formula	functional	remark	formation energy E_f [eV/atom]
amorphous germanium-sulfur (23 at.% Ge and 77 at.% S)	r2SCAN+D3	a learned potential made the glass	-0.170